Task: estimate the r2SCAN+rVV10 result for the reaction SiMe3(NMe2) → C5H14NSi* + H* (by C-H scission; SiMe3(NMe2) = (dimethylamino)trimethylsilane) on bare Cu(110) (1.08 nm² cell) (remark: not checked against measurements).
Answer: reaction energy (from the separated reactants to the adsorbed products, with the surface annealed) -1.37 eV